Simulation summary

dmap adsorbed on Al-terminated Ni2Al3(10-11), dmap: 1-dimethylamino-2-propoxide / rev-vdW-DF2 / d_min(O–Al), adsorbate O to surface Al 1.94 Å / d_min(N–Al), adsorbate N to surface Al 2.28 Å / max. C-C bond length (adsorbate) 1.53 Å / carbon–oxygen bond length in the adsorbate 1.43 Å / longest C-N bond length in the adsorbate 1.50 Å